[r²SCAN] KHf4Nb2N9 (C2), (13-2) surface: surface energy = 1.33 J/m2
[LDA] orthorhombic scandium digermanide(150) surface (Cmcm): surface energy = 1.35 J/m2
[r2SCAN+rVV10] monoclinic GaHgF₅(112̄) surface (C2/c): surface energy = 0.50 J/m2
[r²SCAN] eta-Ta₂N₃(100) surface: surface energy = 1.77 J/m2
[r²SCAN] cubic CdCu₄Tb(210) surface (F4̄3m): surface energy = 1.60 J/m2
[r²SCAN] Re7MnB16 (Pmma), (001) surface, no spin: surface energy = 2.78 J/m2
[r²SCAN] BeMoN2 (P63mc), (0001) surface (remark: may be polar): surface energy = 2.70 J/m2
[r²SCAN] hexagonal CuBaH(0001) surface (P6₃/mmc): surface energy = 0.30 J/m2
[r²SCAN] hexagonal La₃Sr₂Ge₃(101̄2) surface (P6₃/mcm): surface energy = 0.64 J/m2
[r²SCAN] monoclinic Ti₂NiS₄(101) surface (C2/m): surface energy = 0.51 J/m2
[r2SCAN+rVV10] InAlSb2 (Pmc21), (130) surface: surface energy = 0.58 J/m2
[GGA-PBEsol] Zr3Os3BP2 (P-62m), (10-10) surface: surface energy = 2.42 J/m2
[r²SCAN] rhombohedral GaLuSr₃O₆(112̄0) surface (R3̄c): surface energy = 1.03 J/m2
[r2SCAN+rVV10] monoclinic GaMg₂NaTe₄(110) surface (C2/m): surface energy = 0.33 J/m2
[r²SCAN] tetragonal SnAu₄Pd₅(100) surface (P4̄m2): surface energy = 1.36 J/m2
[r²SCAN] monoclinic Nb₄Ca₃O₁₂Cl₂(100) surface (C2/c): surface energy = 0.11 J/m2
[r²SCAN] Li4Cu2AlSn2BS10 (P2221), (201) surface: surface energy = 0.49 J/m2
[r²SCAN] hexagonal Sn₄AgPd₃(112̄0) surface (P6₃/mmc): surface energy = 0.83 J/m2
[r²SCAN] monoclinic Zr₇Na₂N₁₀(100) surface (C2/m): surface energy = 1.06 J/m2
[r²SCAN] Li2HfO3 (C2/c), (110) surface: surface energy = 1.04 J/m2
[r²SCAN] monoclinic Al₇ScO₁₂(201̄) surface (Pc): surface energy = 1.78 J/m2
[GGA-PBEsol] Y2Pt4GaPb (P-3m1), (01-13) surface: surface energy = 1.23 J/m2
[r²SCAN] orthorhombic CoMnSc(121) surface (Imma): surface energy = 1.82 J/m2
[r²SCAN] double perovskite strontium yttrium niobate(110) surface: surface energy = 1.16 J/m2